{"formula": "Cs3AgI2", "sg": "P-3m1", "case": "(10-13) surface", "xc": "r2SCAN meta-GGA", "γ_surf [J m-2]": 0.15}
{"formula": "Nd2NiPtO6", "sg": "P21/c", "case": "(011) surface", "xc": "r2SCAN meta-GGA", "remark": "4f levels left out", "E_vac − E_VBM [eV]": 4.42}
{"formula": "GeNbSbO5", "sg": "#1", "xc": "r2SCAN+rVV10", "mass density [g/cm^3]": 5.82, "formation energy with respect to competing phases [meV per atom]": 66, "cohesive energy E_c [eV per atom]": 5.57}
{"formula": "NiSc2O5", "sg": "#11", "xc": "r2SCAN+U", "magnetic moment [μ_B/atom]": 0.00}